Ga7P4Sb3 in R3m, no. 160, using the Ga7P4As3 cell parameters | HSE | theoretical Eg (direct): 0.592 eV